Calculated properties

monoclinic CaNb2O6 (C2/m) / r²SCAN shifted to the HSE06 gap / energy at which direct absorption first reaches 1 per micrometre: 5.64 eV / theoretical onset–gap separation (E_onset − E_gap): 0.36 eV / energy at which direct absorption first reaches 10 per micrometre: 5.91 eV / linear absorption coefficient (direct transitions, 589 nm): 0.00 per μm / limiting efficiency of a 0.5-micrometre-thick solar cell based on the direct absorption spectrum: 0.0 %
FeMoO4Cl (P4/nmm) / r²SCAN+U shifted to the HSE06 gap / energy at which direct absorption first reaches 1 per micrometre: 3.50 eV / theoretical onset–gap separation (E_onset − E_gap): 0.05 eV / energy at which direct absorption first reaches 10 per micrometre: 3.72 eV / linear absorption coefficient (direct transitions, 589 nm): 0.00 per μm / limiting efficiency of a 0.5-micrometre-thick solar cell based on the direct absorption spectrum: 1.3 %
triclinic C17H19IN2O (P-1) / r²SCAN+rVV10 shifted to the HSE06 gap / energy at which direct absorption first reaches 1 per micrometre: 3.05 eV / theoretical onset–gap separation (E_onset − E_gap): 0.06 eV / energy at which direct absorption first reaches 10 per micrometre: 3.10 eV / linear absorption coefficient (direct transitions, 589 nm): 0.00 per μm / limiting efficiency of a 0.5-micrometre-thick solar cell based on the direct absorption spectrum: 3.9 %
rhombohedral SrCa3Br8 (R-3m) / r²SCAN+rVV10 shifted to the HSE06 gap / energy at which direct absorption first reaches 1 per micrometre: 6.10 eV / theoretical onset–gap separation (E_onset − E_gap): 0.43 eV / energy at which direct absorption first reaches 10 per micrometre: 6.45 eV / linear absorption coefficient (direct transitions, 589 nm): 0.00 per μm / limiting efficiency of a 0.5-micrometre-thick solar cell based on the direct absorption spectrum: 0.0 %
MgFe2O4 (P4122) / r²SCAN+U shifted to the HSE06 gap / energy at which direct absorption first reaches 1 per micrometre: 3.71 eV / theoretical onset–gap separation (E_onset − E_gap): 0.33 eV / energy at which direct absorption first reaches 10 per micrometre: 3.85 eV / linear absorption coefficient (direct transitions, 589 nm): 0.00 per μm / limiting efficiency of a 0.5-micrometre-thick solar cell based on the direct absorption spectrum: 0.6 %
monoclinic C4H9Br3FMnN (P21) / r²SCAN+rVV10 shifted to the HSE06 gap / energy at which direct absorption first reaches 1 per micrometre: 5.07 eV / theoretical onset–gap separation (E_onset − E_gap): 0.02 eV / energy at which direct absorption first reaches 10 per micrometre: 5.19 eV / linear absorption coefficient (direct transitions, 589 nm): 0.00 per μm / limiting efficiency of a 0.5-micrometre-thick solar cell based on the direct absorption spectrum: 0.0 %
triclinic Cr(N2H5)2(SO4)2 (P-1) / r²SCAN+rVV10 shifted to the HSE06 gap / energy at which direct absorption first reaches 1 per micrometre: 5.70 eV / theoretical onset–gap separation (E_onset − E_gap): 1.33 eV / energy at which direct absorption first reaches 10 per micrometre: 6.05 eV / linear absorption coefficient (direct transitions, 589 nm): 0.00 per μm / limiting efficiency of a 0.5-micrometre-thick solar cell based on the direct absorption spectrum: 0.0 %
monoclinic NaCaZnScSi4O12 (C2) / r²SCAN shifted to the HSE06 gap / energy at which direct absorption first reaches 1 per micrometre: 6.91 eV / theoretical onset–gap separation (E_onset − E_gap): 0.29 eV / energy at which direct absorption first reaches 10 per micrometre: 7.37 eV / linear absorption coefficient (direct transitions, 589 nm): 0.00 per μm / limiting efficiency of a 0.5-micrometre-thick solar cell based on the direct absorption spectrum: 0.0 %
monoclinic Ag2Al2SeS3 (C2) / r²SCAN shifted to the HSE06 gap / energy at which direct absorption first reaches 1 per micrometre: 3.09 eV / theoretical onset–gap separation (E_onset − E_gap): 0.18 eV / energy at which direct absorption first reaches 10 per micrometre: 4.34 eV / linear absorption coefficient (direct transitions, 589 nm): 0.00 per μm / limiting efficiency of a 0.5-micrometre-thick solar cell based on the direct absorption spectrum: 4.0 %
monoclinic Li4RhSbO6 (C2) / r²SCAN shifted to the HSE06 gap / energy at which direct absorption first reaches 1 per micrometre: 4.38 eV / theoretical onset–gap separation (E_onset − E_gap): 0.17 eV / energy at which direct absorption first reaches 10 per micrometre: 4.52 eV / linear absorption coefficient (direct transitions, 589 nm): 0.00 per μm / limiting efficiency of a 0.5-micrometre-thick solar cell based on the direct absorption spectrum: 0.0 %
BaBiAlO4 (P21/m) / r²SCAN shifted to the HSE06 gap / energy at which direct absorption first reaches 1 per micrometre: 4.15 eV / theoretical onset–gap separation (E_onset − E_gap): 0.02 eV / energy at which direct absorption first reaches 10 per micrometre: 4.91 eV / linear absorption coefficient (direct transitions, 589 nm): 0.00 per μm / limiting efficiency of a 0.5-micrometre-thick solar cell based on the direct absorption spectrum: 0.0 %
monoclinic Cu2NiF6 (C2/m) / r²SCAN+U shifted to the HSE06 gap / energy at which direct absorption first reaches 1 per micrometre: 4.32 eV / theoretical onset–gap separation (E_onset − E_gap): 0.38 eV / energy at which direct absorption first reaches 10 per micrometre: 6.55 eV / linear absorption coefficient (direct transitions, 589 nm): 0.00 per μm / limiting efficiency of a 0.5-micrometre-thick solar cell based on the direct absorption spectrum: 0.0 %